(112̄0) Co₃NiCu₂ surface in P6̄m2, thickness t = 7.4 Å by HISS (remark: doubtful: it includes the strain energy of another functional's geometry) => surface energy 0.96 J/m2
VW₄Sn in Amm2 by DFT-LDA (remark: doubtful: it includes the strain energy of another functional's geometry) => formation energy 0.29 eV/atom
RuRh4Al5 in P4/mmm, Ag substituting for Ru, 1 in 4 by r2SCAN meta-GGA => density of states within about 0.4 eV of the Fermi level 0.240 states/eV per atom
CaZnSO in Pmm2 by optB88-vdW+U => electron effective mass 0.36 m_e
kesterite-type Cu₂ZnSnSe₄, tungsten incorporated on the tin sublattice, substitution level 1/5 by DFT-LDA => net spin moment of the cell 1.926 μB, largest spin moment on one atom 1.237 μB
CdCoO₂ in P4/mmm by DFT (PBEsol) => volume 11.3 Å³/atom
Pd8AgTe2 in C2/m, (100) surface, 13.8 Å film by r²SCAN-L (remark: doubtful: it includes the strain energy of another functional's geometry) => surface energy 0.51 J/m2
SrMgCu2Ga2 in P-3m1, (11-20) surface, 8.5 Å film by HSE06 hybrid DFT (remark: doubtful: it includes the strain energy of another functional's geometry) => surface energy 0.92 J/m2